Simulation summary

Calculations on magnesium boron nitride (space group P63/m) with r²SCAN yield a formation energy of -1.03 eV/atom.
Calculations on N2 O2 S3 (space group P21) with r²SCAN+D4 yield a formation energy of -0.15 eV/atom.
With r²SCAN+U+rVV10, we obtain for Br1 Fe1 Mo1 O4 (space group Imm2) a formation energy of -1.57 eV/atom.
With HSE06, we obtain for chalcopyrite silver aluminum sulfide a formation energy of -0.91 eV/atom.